harmonic transition-state theory on rev-vdW-DF2 run on reaction Hf(CH3)2Cp2* → Hf(CH2)(CH3)Cp2* + H* on Hf/N-terminated HfN(100) (remark: this method missed its lab check on barriers; the barrier may be too low, as DFT didn't follow the whole path) finished: log10 of the backward rate constant in s⁻¹ (300 °C, per site at unit coverages) = -0.6, log10 of the reaction probability per collision from the gas (300 °C) = -5.1
rev-vdW-DF2 run on the reaction Al(iPr-amd)(C2H5)* → Al(C2H5)* + iPr-amd* on Al/Cu-terminated η2-CuAl(001) (axes b < c < a), iPr-amd: N,N'-diisopropylacetamidinate (remark: this method missed its lab check; a much lower path may exist) finished: activation barrier from the adsorbed reactant = 1.24 eV